Computed values

When AgCuGeF6 (P-31c) is calculated with r2SCAN, the Vzz at the Ge nucleus is 0.63 ×10²¹ V/m², the asymmetry parameter of the electric field gradient at Ge is 0.00, the magnitude of e²qQ/h at the Ge site is 3.00 MHz, the frequency of the uppermost Ge NQR line is 0.500 MHz, the Vzz at the F nucleus is 12.9 ×10²¹ V/m² and the asymmetry parameter of the electric field gradient at F is 0.42.